Calculated properties

| crystal | case | functional | r(Ru···C) of the scissile bond in the transition structure [angstrom] | ν_imag of the transition state (magnitude, slab frozen) [cm⁻¹] | net Bader charge of the adsorbate at the transition state [e] | change in forward activation energy on including zero-point energy [eV] |
|---|---|---|---|---|---|---|
| reaction Ru(hfac)2(CO)2* → Ru(hfac)2(CO)* + CO* on Ru(0001) precovered with 15.7 Zn per nm² | 1.59 nm² cell, hfac: hexafluoroacetylacetonate | rev-vdW-DF2 | 2.62 | 150 | -0.69 | -0.08 |